Computed values

Measurements on BiVO4 (C2/c) find a bulk modulus of 150 GPa.
Task: estimate the r2SCAN result for bismuth orthovanadate [Pnc2].
Answer: K0 74 GPa

Q: What does r2SCAN+D4 give for PtGa2V2Te7 [P3m1]?
A: The K0 is 35 GPa.

Q: What does PBEsol give for LaFe6Pd2TlSb24 [Fd-3]?
A: The K0 is 97 GPa.

Task: estimate the r2SCAN+rVV10 result for Mg3VS4 [R-3m].
Answer: K0 85 GPa

Task: estimate the r2SCAN result for LaCu2P2 [I4/mmm].
Answer: K0 103 GPa

Task: estimate the r2SCAN result for Ni5Al6O14 [P-1].
Answer: K0 202 GPa

Q: What does r2SCAN give for Sc5Si2S3 [Pmmn]?
A: The K0 is 105 GPa.

Task: estimate the r2SCAN result for Li3MgGeP3 [Cc].
Answer: K0 50 GPa